With BEEF-vdW (VASP, hop ceiling: 0.1, runs: 64), we obtain for oxygen adsorbed on a single atomic layer of molybdenum on tungsten (110) after a dose of 1.38 langmuir of O₂ at 300 kelvin a ΔE_ads for the last O atoms to adsorb of -3.84 eV and an average O adsorption energy of -4.00 eV.